{"compound": "zircon (ZrSiO4)", "system": "lanthanum atom occupying a zirconium lattice site (La_Zr), charge 0, spin 1/2, about C1 symmetry, nucleus: O with 1 Si at 1.66 Å and 2 Zr at 2.21 to 2.30 Å, 2.27 Å from the atom with the most spin", "method": "r²SCAN on HSE06 geometries", "remark": "the defect's images may have set the spin's place", "net spin on the atom (in its Voronoi cell) [electrons]": 0.326}
{"compound": "silicon", "space_group": "No. 227", "system": "Au interstitial at the interstitial-type Frank partial dislocation, Burgers vector 1/3⟨111⟩, line along ⟨110⟩, fault plane (111), core structure: 5/7 ring, with every atom fourfold, one defect per 15.4 Å of line", "method": "r2SCAN meta-GGA", "remark": "this method missed its lab check", "binding energy to the dislocation (positive if they attract, charge +1) [eV]": 2.05, "binding energy to the dislocation (positive if they attract, charge 0) [eV]": 2.38}